First-principles data

ZrP₂O₆F₂ (space group P3̄m1) | rVV10 | Hill-averaged shear modulus GH: 29.31 GPa | Young's modulus E in the Hill approximation: 69.88 GPa | elastic tensor component C11: 162.6 GPa | elastic tensor component C12: 54.61 GPa | elastic tensor component C13: 18.53 GPa
LiBaAlBi₂ (space group I4̄m2) | PET-OMat-S (machine-learned potential) | Hill-averaged shear modulus GH: 12.65 GPa | Young's modulus E in the Hill approximation: 33.47 GPa | elastic tensor component C11: 56.82 GPa | elastic tensor component C12: 12.22 GPa | elastic tensor component C13: 24.74 GPa | elastic tensor component C33: 46.19 GPa
RuCu (space group Pmma) | PBEsol | Hill-averaged shear modulus GH: 79.58 GPa | Young's modulus E in the Hill approximation: 214.5 GPa | ν_VRH: 0.348 | isotropic aggregate VP: 5.601 km/s | S-wave velocity of the polycrystalline material: 2.704 km/s | Debye temperature ΘD from the average sound velocity: 389.3 K
InAlSe2 (space group C2/c) | SG4 | Hill-averaged shear modulus GH: 18.71 GPa | Young's modulus E in the Hill approximation: 46.86 GPa | ν_VRH: 0.252 | isotropic aggregate VP: 3.308 km/s | S-wave velocity of the polycrystalline material: 1.904 km/s | Debye temperature ΘD from the average sound velocity: 217.9 K